| Formula | Case | Theory | min. d(H···O), H-bond with the adsorbed molecule's S-H as the donor [Å] | Largest-magnitude change in S-H bond length on adsorption (signed) [Å] |
|---|---|---|---|---|
| EtSH adsorbed on hydroxylated α-Al2O3(0001), with 5.1 terminal OH and 5.1 bridging OH per nm² | adsorbed as the whole molecule, 0.73 per square nanometre | r2SCAN+rVV10 | 1.94 | 0.017 |